First-principles data

| Compound | Symmetry | System | Method | Result | experimental value |
|---|---|---|---|---|---|
| hcp Os (10$\bar{1}$0) | - | - | DFT (PBE) | workfunction 5.0 eV | work function 5.34 eV (single crystal, (10-10) face) |
| Nb | Im$\bar{3}$m | - | DFT (PBE) | ρ$_{calc}$ 8.51 g/cm3; energy above the lowest-energy combination of other phases -1 meV atom⁻¹; cohesive energy E$_c$ 6.99 eV per atom; electronic density of states at the Fermi level N(E$_F$) 1.51 per eV per atom | density 8.57 g/cm³ (bc cubic, 293 K), cohesive energy 725.9 kJ/mol (atomisation enthalpy at 298 K) |
| HfO2: monoclinic HfO2 with 1 Al and 1 N added, and 1 Hf and 2 O removed, in charge state −2, structure 3550cd | - | - | PBEsol | E$_{rel}$ (start = 0) -0.21 eV | - |
| Ga$_2$AsP film of thickness 0.9 µm and doping density 1.5 × 10^16 cm^-3 | - | - | golden-rule ionisation rates on PBE orbitals with energies matched to HSE06 | electron impact ionization threshold 3.38 eV | - |
| GaAlS3 | Cc | P on S's site | r²SCAN, against HSE06's band edges | donor transition level below the conduction band minimum 3.29 eV; dopant acceptor level above the valence band maximum 1.03 eV; ionisation energy of the defect's deepest level with respect to the closer band edge 1.03 eV | - |
| MoS2, doped with 10^19.8 cm⁻³ Nb, grown at 1100 °C with anion share 0.76 | - | - | r²SCAN | log₁₀(p/cm⁻³) 19.80; acceptor level above the valence band maximum 0.0980 eV; common logarithm of the solubility per cubic centimeter 20.85; supersaturation of the dopant -0.677 eV | - |
| SrNi$_2$Ge$_2$ (112) | I4/mmm | no spin | DFT (r2SCAN) | surface energy γ 1.1 J/m² | - |
| cubic Cs2NaAlCl6 | Fm-3m, #225 | - | r²SCAN+rVV10 | self-trapping energy E$_{ST}$ of a hole 0.71 eV; single-particle level of the hole polaron measured from the VBM 2.25 eV | - |
| Li2MgO2 | P-3m1 | - | BEEF-vdW | ρ$_{calc}$ 2.63 g/cm3 | - |
| Th8S7 | Fm-3m | (111) surface | DFT (PBE) | surface energy γ 1.2 J/m² | - |
| Tl$_2$O (0001) | R$\bar{3}$m | - | r²SCAN+rVV10 | E$_{vac}$ − E$_{CBM}$ (semilocal DFT) 4.11 eV; semilocal ionization energy 4.80 eV | - |
| scheelite-type YVO$_4$ | - | - | hybrid DFT (HSE06) | calculated minimum vertical gap between the valence and conduction bands 4.40 eV | YVO4 (I41/amd): band gap 3.5 eV |